Calculated properties

compound; symmetry; functional; result
Cu3(SeO3)2Cl2; C2/m; r²SCAN+rVV10; "ratio of bulk modulus to shear modulus 2.28; longitudinal sound velocity 3.59 km s⁻¹; S-wave velocity V_S 1.89 km s⁻¹; average sound velocity 2.11 km s⁻¹; θ_Debye 255 K; theoretical minimum κ_L 0.67 W/(m K)"
tetragonal Bi2Cu2O2TeSe; P4mm, #99; r²SCAN; "number of 6s electrons per bismuth atom in filled states 1.8; occupied Bi 6s band center relative to the valence band maximum -10.71 eV; number of 6p electrons per bismuth atom in filled states 1.6; occupied Bi 6p band center relative to the valence band maximum -5.31 eV; number of 3d electrons per copper atom in filled states 9.8; occupied Cu 3d band center relative to the valence band maximum -2.35 eV"
orthorhombic Cs2Co2PdSe4; Fmmm, #69; HSE06; calculated lowest direct bandgap 1.97 eV
trigonal PdInIrO6; P-31c, #163; r²SCAN; "number of 5d electrons per iridium atom in filled states 6.3; E_F-referenced center of mass of the occupied Ir 5d partial DOS -4.62 eV; number of 2p electrons per oxygen atom in filled states 4.8; E_F-referenced center of mass of the occupied O 2p partial DOS -4.32 eV"
orthorhombic Pd3Au2In8; Cmmm, #65; r²SCAN; density of states at the Fermi energy 0.32 per eV per atom
orthorhombic Co5IrGa6; Cmmm, #65; r²SCAN; "average Bader charge of Co -0.27 e; average Bader charge of Ir -1.25 e; average Bader charge of Ga 0.43 e"
Yb2Te2S2O13; P-1; r²SCAN; "number of 5p electrons per tellurium atom in filled states 1.9; occupied Te 5p band center relative to the valence band maximum -3.74 eV; number of 3p electrons per sulfur atom in filled states 1.2; occupied S 3p band center relative to the valence band maximum -6.43 eV; number of 2p electrons per oxygen atom in filled states 4.9; occupied O 2p band center relative to the valence band maximum -2.67 eV"
Ti4NbIn3; I4/mmm; r²SCAN; net spin moment 0.00 Bohr magnetons per atom